Calculated properties

At the r2SCAN-D4//ωB97X-D3(BJ) level, the product complex for the gas-phase silylation reaction InF3 + Si2Cl6 → In(SiCl3)F2 + SiCl3F (spin singlet) (remark: not checked against measurements) shows an enthalpy at 298 K with respect to the infinitely separated reactants of -180.3 kJ mol⁻¹.
At the PBE0-D3(BJ)//ωB97X-D3(BJ) level, the reactant complex of the gas-phase reaction Hf(MeCp)2(CH3)2 + Si(OH)2(OSiH3)2 → Hf(OSi(OH)(OSiH3)2)(MeCp)2(CH3) + CH4 (singlet; second reactant: a molecular model of a geminal silanol; surface modeled: silica) (remark: not checked against measurements) shows an enthalpy at 298 K with respect to the infinitely separated reactants of -32.5 kJ mol⁻¹.
At the PW6B95-D3(BJ)//ωB97X-D3(BJ) level, the pre-reaction complex of the gas-phase protolysis PtF5I + HI → PtF4I2 + HF (multiplicity = 3) (remark: not checked against measurements; strong spin-orbit coupling is left out) shows an enthalpy at 298 K with respect to the infinitely separated reactants of -62.6 kJ mol⁻¹.
According to PW6B95-D3(BJ)//ωB97X-D3(BJ), the reactant complex of the gas-phase silylation MoI4 + SiHCl3 → Mo(SiCl3)I3 + HI (triplet) (remark: not checked against measurements) has an enthalpy at 298 K with respect to the infinitely separated reactants of -16.9 kJ mol⁻¹.
According to ωB97M-V//ωB97X-D3(BJ), the product complex of the gas-phase ligand exchange MoO2(acac)2 + AlCl3 → MoO2(acac)Cl + Al(acac)Cl2 (singlet; acac: acetylacetonate) (remark: not checked against measurements) has an enthalpy at 298 K with respect to the infinitely separated reactants of -189.6 kJ mol⁻¹.
According to PBE0-D3(BJ)//ωB97X-D3(BJ), the pre-reaction complex of the gas-phase protolysis Nb(OH)F4 + H2O → Nb(OH)2F3 + HF (spin singlet) (remark: not checked against measurements) has an enthalpy at 298 K with respect to the infinitely separated reactants of -68.2 kJ mol⁻¹.
At the r2SCAN-D4//ωB97X-D3(BJ) level, an intermediate in the gas-phase ligand-exchange reaction NbF5 + Ga(CH3)3 → Nb(CH3)F4 + Ga(CH3)2F (singlet, with both the reactant and the product bonds) (remark: not checked against measurements) shows an enthalpy at 298 K with respect to the infinitely separated reactants of -53.2 kJ mol⁻¹.
According to r2SCAN-D4//ωB97X-D3(BJ), the product adduct Sb(N(CH3)2)2I···HN(CH3)2 of the gas-phase protolysis of Sb(N(CH3)2)3 by HI (spin singlet) (remark: not checked against measurements) has an enthalpy at 298 K with respect to the infinitely separated reactants of -131.3 kJ mol⁻¹.
According to r2SCAN-D4//ωB97X-D3(BJ), the reactant complex of the gas-phase protolysis MoO2I2 + CH3CH(CH3)OH → MoO2(CH3CH(CH3)O)I + HI (spin singlet) (remark: not checked against measurements) has an enthalpy at 298 K with respect to the infinitely separated reactants of -42.8 kJ mol⁻¹.
At the ωB97M-V//ωB97X-D3(BJ) level, an intermediate of the gas-phase ligand exchange CoCp2 + Al(CH3)3 → Co(CH3)Cp + Al(CH3)2Cp (doublet, old and new bonds simultaneously present) (remark: not checked against measurements) shows an enthalpy at 298 K with respect to the infinitely separated reactants of 18.5 kJ mol⁻¹.
At the PBE0-D3(BJ)//ωB97X-D3(BJ) level, the product complex of the gas-phase reaction CoCp2 + SiCl(OSiH3)3 → CoCpCl + Si(OSiH3)3(cyclo[CHCHCHCHCH]) (doublet; second reactant: a molecular model of a chloride; surface modeled: silica) (remark: not checked against measurements) shows an enthalpy at 298 K with respect to the infinitely separated reactants of 49.1 kJ mol⁻¹.
At the ωB97M-V//ωB97X-D3(BJ) level, the reactant complex of the gas-phase abstraction Cu(P(CH3)3)(acac) + O → Cu(P(CH2)(CH3)2)(acac) + OH (triplet; acac: acetylacetonate) (remark: not checked against measurements) shows an enthalpy at 298 K with respect to the infinitely separated reactants of -160.3 kJ mol⁻¹.
According to ωB97M-V//ωB97X-D3(BJ), the encounter complex of Ga(CH3)3 and HN(CH3)2 in the gas-phase protolysis yielding Ga(N(CH3)2)(CH3)2 and CH4 (spin singlet) (remark: not checked against measurements) has an enthalpy at 298 K with respect to the infinitely separated reactants of -88.8 kJ mol⁻¹.
According to r2SCAN-D4//ωB97X-D3(BJ), an intermediate of the gas-phase abstraction MoO2Br2 + GeH3 → MoO2Br + GeH3Br (doublet, with both the old and the new bonds, off the path) (remark: not checked against measurements) has an enthalpy at 298 K with respect to the infinitely separated reactants of -31.4 kJ mol⁻¹.
At the ωB97M-V//ωB97X-D3(BJ) level, the pre-reaction complex of the gas-phase ligand exchange SiH2F2 + BH3 → SiH3F + BH2F (spin singlet) (remark: not checked against measurements) shows an enthalpy at 298 K with respect to the infinitely separated reactants of -59.8 kJ mol⁻¹.
At the PBE0-D3(BJ)//ωB97X-D3(BJ) level, the product complex of the gas-phase ligand exchange Sb(N(CH3)2)3 + Si2H6 → SbH(N(CH3)2)2 + CH3N(CH3)SiH2SiH3 (singlet) (remark: not checked against measurements) shows an enthalpy at 298 K with respect to the infinitely separated reactants of -57.0 kJ mol⁻¹.